* clean Al(111), Ru atom (in C5H5Ru; bonded to 5 C, and to 4 Al of the surface) of the adsorbed product of the step RuCp2 → Ru(C5H5)* + C5H5*, surface coverage 0.91 nm⁻²: PBEsol ΔSCF on r²SCAN+rVV10 geometries (remark: not checked against measurements; the product may have lower forms; less sure for a transition metal in a compound) core-level Ru 3d5/2 binding-energy shift (relative to Ru bonded to 10 C in gaseous RuCp2, after adding the adsorbate-free surface's work function) -2.27 eV
* AlN(0001) with 3/4 ML of F (1 ML = one per top-layer Al atom), Cl atom (bonded to Mo; one of 2 alike) of intact adsorbed MoO2Cl2, surface coverage 1.00 nm⁻²: r²SCAN on r²SCAN+rVV10 geometries (remark: the slab has an unscreened polarization field; a bond of the surface opens; less sure, as electrons probably drifted into a level that the hole pulls down) Bader charge of Cl (with the core hole, counting its charge) 0.20 e, adsorbate's gain of Bader electrons with the core hole (which overstates the charge transfer) 0.22
* Li-substituted ZnSe (F-43m, Zn-site dopant fraction 6.25%, dopant concentration 1.4×10²¹ cm⁻³), periodic dopants in charge state q = 0, undoped lattice parameters from r2SCAN, w/o SOC: LAK on r²SCAN geometries (remark: not checked against measurements) band velocity relative to the undoped band's (corrected for the array's band folding, at the Fermi surface) 0.94, spectral weight kept by the unfolded band (at the Fermi surface) 93 %, share of the band on Li (at the Fermi surface) 0.9 %, share of the band on the replaced atom before doping (at the Fermi surface) 1.5 %
* a single Cu adatom on Pt(111) under 1.5% of biaxial compression: transition-state theory on RPBE with r²SCAN+rVV10's prefactor (remark: not checked against measurements; only a scale, as the barrier is under 3 kT) rate per path of hopping in the easiest direction (400 °C) 1.8e+11 s⁻¹